Computed values

Within optB86b-vdW, monolayer GaSe-type AlSe on a polar α-In2Se3-type Ga2Se3 monolayer (polar layer's dipole facing GaSe-type AlSe, which lies on its fourfold side, 1×1 on 1×1 cells, polar layer strained) (remark: not checked against measurements) is found to have a change in electrostatic potential from the vacuum below to the vacuum above of 1.169 V.
Within r2SCAN+rVV10 on rev-vdW-DF2 geometries, an ordered monolayer of the thiol C8H18S (R-SH → RS* + ½ H2, R = octyl) on bare θ-TaN(0001), Ta termination (5.38 molecules per square nanometre, with 2 in the computational cell) (remark: this kind of calculation missed its lab check; such changes were mostly too negative) is found to have a change in work function after coating (Δφ) of -2.56 eV.
Interstitial As (As_i) in O4SiZr [I41/amd] was studied in HSE06 (remark: a lower state may be missing; the host's gap may be too narrow; the guest may have taken a host atom's site; this method missed its lab check), where its ε(3+/+) − Ev equals 3.81 eV and its Ec − ε(3+/+) equals 2.65 eV.
The band of the C-H stretch of CH3 bonded to N (mixed with the symmetric C-H stretch of CH3 bonded to N; the lower in wavenumber of 2 such; one mode per cell) at the reacting site before the step N-Hf(NH2)(NMe2)2* + NH3 → N-Hf(NH2)2(NMe2)* + HNMe2 (earlier: Hf(NMe2)4 binds at N-H and loses NMe2 as HNMe2, then NH3 replaces the grafted group's NMe2 with NH2, releasing HNMe2) on β-Si3N4(0001) with NH2 and NH coverages of 6.0 and 6.0 nm⁻² (simulation cell of 1.5 nm²) was studied in PBEsol, where its mean length of the bonds involved in the stretch equals 1.116 angstrom.
the F_O defect in a-In-Zn-O (In/Zn = 1/3) (fourfold O site in the pristine host, with Zn at 2.02 Å and In at 2.11, 2.11 and 2.45 Å) was studied in r2SCAN (remark: a learned potential made the glass; not checked against measurements; one site in one model), where its Fermi level, counted upwards from the conduction band minimum, at which the ion takes two electrons and parts into a neutral O vacancy and a distant ion (charge +1) equals 1.20 eV.
single H2O on free-standing 1L 1H-MoS2 (one molecule) with a one-ring hole of three Mo and three S columns was studied in r2SCAN+rVV10 (remark: the empty sheet may be in a higher spin state; the gas bonds to the opening on its way, and may stay there; the molecule can also react with the sheet), where its ZPE corr. at the pass-through TS vs. free gas equals 0.060 eV.
Sc on Hf's site next to a vacancy of O in monoclinic HfO2 [P21/c] (charge +2, spin 1/2, on the O site with 3 Hf at a mean 2.08 Å, about C1 symmetry, nucleus: O with 3 Hf at 2.04 to 2.19 Å, 2.56 Å from the atom with the most spin) was studied in PBEsol on HSE06 geometries, where its isotropic hyperfine interaction with the oxygen-17 nucleus equals -12.1 MHz, its ¹⁷O anisotropic HFCC A_aniso (A∥ = A_iso + 2A_aniso) equals -20.1 MHz, its CQ(¹⁷O) equals -2.16 MHz and its Voronoi spin population of the atom equals 0.129 electrons.
An ordered monolayer of C6H6O (R-OH → RO* + ½ H2, R = phenyl) on clean molybdenum (110) surface (3.58 molecules per square nanometre, with 1 in the computational cell) was studied in BEEF-vdW on rev-vdW-DF2 geometries (remark: not checked against measurements), where its work function of the bare surface equals 4.79 eV.
Within rev-vdW-DF2//r2SCAN+rVV10, the reaction O-AlBr2* + NH3 → O-AlBr(NH2)* + HBr (co-reactant's ligand exchange; following O-H* + AlBr3 → O-AlBr2* + HBr; the grafted Al is bonded to one O and one OH of the surface) on α-cristobalite SiO2(101) with 4.9 single silanols per nm² (1.63 nm² cell) (remark: not checked against measurements; other bonds change too) is found to have a reaction energy from separated reactants to separated products of -0.67 eV.
Ni on Ti's site in TiSi [Pnma] was studied in r2SCAN (remark: not checked against measurements), where its Ni impurity formation energy, referenced to bulk Ni and bulk Ti equals 2.49 eV.
Within RPBE-D3//r2SCAN+rVV10, the CH4/anatase TiO2(001) adsorption system with a bare substrate (non-dissociative adsorption, θ = 0.78 nm⁻²) (remark: the real surface's reconstruction is left out; the surface is metastable, as it has a lower form) is found to have a binding energy to the surface (negative if bound) of -0.23 eV.
Ca on Ga's site next to interstitial F in wurtzite GaN [P63mc] (charge -1, spin 1/2, about C1 symmetry, nucleus: Ga with 4 N at 1.93 to 1.95 Å, 4.5 Å from the atom with the most spin) was studied in PBEsol on HSE06 geometries (remark: the isotropic part lacks core polarization), where its A_iso(⁶⁹Ga) equals 13.0 MHz and its ⁶⁹Ga anisotropic hyperfine parameter b (A∥ = a + 2b) equals 6.59 MHz.
the NH3-assisted hydrolysis of the Si-H bond of Si(OSiH3)(SiH3)2-H in aqueous solution (cluster model of silicon's native oxide) (microsolvated by 3 extra waters, 1 mol/L etchant, associative route) was studied in ωB97M-V/SMD//B3LYP-D4 (remark: this method missed its lab check), where its Gibbs free energy of association of the separated reactants into the reactant complex at 25 °C equals 30.6 kJ mol⁻¹, its first transition-state free energy with respect to infinitely separated reactants (silicon–oxygen bond formation and hydrogen transfer, 25 °C) equals 45.9 kJ mol⁻¹, its ΔG of the adduct intermediate with respect to the separate reactants at 25 °C equals 38.1 kJ mol⁻¹, its Gibbs energy change from the separated reactants to transition state 2 (Si–H bond scission accompanied by hydrogen transfer) at 25 °C equals 67.4 kJ mol⁻¹ and its G_rel of the product complex (25 °C, reference: infinitely separated reactants) equals -57.0 kJ mol⁻¹.
Within LDA on r2SCAN+rVV10 geometries, the W/o-HfO2/W stack in short circuit ((001)-oriented Pca2_1 film, (110)-oriented metal) (10 cation layers in the film, W (bcc, Im-3m) strained to the film's in-plane lattice, sharp-interface monodomain model, P defined with respect to cubic fluorite) (remark: the same calculation in r2SCAN+rVV10 missed its lab check; includes any change in the interface's bonding) is found to have a change in electron Schottky barrier height on polarization reversal (P away from minus toward the electrode) of -0.44 eV.
Within optB86b-vdW on r2SCAN geometries, Co migration by the vacancy mechanism in MoSi2 [I4/mmm] (on Si's site, paired with a vacancy of Si) (remark: not checked against measurements; a lower resting form in this method isn't counted; an upper bound; activation energies built on it missed their lab check) is found to have an in-plane migration barrier, (001) plane of 0.47 eV and an upper-bound activation energy for migration in three dimensions of 2.00 eV.
Si-C cleavage by OH⁻(aq) in SiF3-CH2CH2SiH3 (cluster model for SiC or SiCO) (microsolvated by 3 extra waters, 1 mol/L etchant, associative route) was studied in ωB97M-V/C-PCM//B3LYP-D4 (remark: this method missed its lab check; the change with temperature is unreliable), where its log10 k (Eyring, per bond, k in s⁻¹, 80 °C, 1 M etchant) equals -8.0.